Formula, Space group, Functional, Reflectance at 450 nm [%], Reflectance at 550 nm [%], Reflectance at 633 nm [%], Reflectance at 650 nm [%]
rhombohedral Ag2Au4CaSn, R-3m, r2SCAN, 74, 73, 73, 73